[RPBE on rescaled PBEsol geometries] cubic copper (space group No. 225), atomic oxygen adsorbed on the (111) surface, O adsorbed in a threefold fcc hollow at the close-packed B step (triangular microfacet), coordinated to 2 edge and 1 terrace Cu, one adsorbate every 7.6 Å along the step, unreconstructed stepped (332) with 11.7 Å wide terraces (remark: not checked against measurements): relative energy ΔE with respect to the most favorable terrace site = -0.25 eV